First-principles data

* reaction Si3H8* → SiH3SiH2SiH2* + H* on Si-terminated C54-TiSi2(111) precovered with 3.9 (Cp) per nm², periodic surface cell of 1.82 square nanometres: rev-vdW-DF2 (remark: this method missed its lab check on clean surfaces' barriers; the layer has a lower arrangement that the search missed; the barrier may be too high, as the path starts above the reactants' lowest state; the barrier may be too low, as DFT didn't follow the whole path; it binds differently on the clean surface; the clean surface's cell may differ in width) ΔE_TS relative to the clean surface (gas-phase reference for both) 1.88 eV